Calculated properties

Formula; Space group; Case; Functional; Remark; Theoretical strength in shear τth (first local maximum of the Cauchy stress) [GPa]; Engineering shear strain at peak shear stress [%]
PtAl2 intermetallic; Fm-3m; fluorite-type, (001)[110] shear at a fixed pressure of 8 GPa, other stresses relaxed, stresses and strains counted from the 8 GPa hydrostatic state; r²SCAN; "not checked against measurements; in r2SCAN an instability sets in before the peak"; 9.13; 31.5